Computed values

A self-trapped hole in Al2 As3 In1 (Cc, #9) was studied in r²SCAN+rVV10 (remark: no self-trapped carrier was found), where its E_trap equals 0.00 eV.